[r2SCAN with HSE06 band edges] ordered Sc0.125Al0.875N (No. 8), V_Al, 2a site, fractional coordinates 0.51, 0, 0.01, growth limit where the defect forms most readily (remark: further charges may be stable): formation energy ΔEf with the Fermi level at the center of the bandgap = 5.99 eV
[r2SCAN with HSE06 band edges] BaSrMgSi2O7 (No. 4), H_i, growth conditions giving the lowest defect formation energy: formation energy ΔEf with the Fermi level at the center of the bandgap = 1.21 eV